Computed values

## RuSi (Pm3̄m), bound B–vacancy pair, with the vacancy on the Ru site,, B next to 2 Si and 4 Ru, host Si displaced off the lattice sites
PBEsol on rescaled r²SCAN geometries results
remark: not checked against measurements
vacancy trapping energy of interstitial boron neglecting zero-point energy (positive when trapping is favorable): 0.72 eV
energy released when the vacancy captures an interstitial B atom (positive if exothermic, with r²SCAN zero-point correction): 0.73 eV